Calculated properties

crystal & space group & system & functional & result \\
\hline
pyrochlore Hf2La2O7 & #227 & element: La & r2SCAN, harmonic & RMS displacement of La along one axis at 298 K (r2SCAN) 0.081 Å \\
GaCu2BS4 & #82 & - & phonons at Γ and the response to a field (r2SCAN+rVV10) & relative permittivity ε_r (static, AMSET input) 9.5; effective polar phonon energy 43 meV \\
ZnTi2N MAX phase & - & - & r2SCAN meta-GGA & majority-minus-minority spin polarisation of the current 0.00 %; min. plasma freq. over all directions 2.64 eV; max. eigenvalue of the ω_p tensor 4.01 eV; bulk resistivity times mean free path, ρ_0λ 14.9 10⁻¹⁶ Ω m²; resistivity–mean free path product along the most favorable axis 12.2 10⁻¹⁶ Ω m²; ρ × λ (worst-case axis) 26.9 10⁻¹⁶ Ω m² \\
delafossite CuLaO2 & - & - & HSE06 hybrid DFT & computed minimum direct band gap 3.94 eV; computed band gap with SOC 3.86 eV \\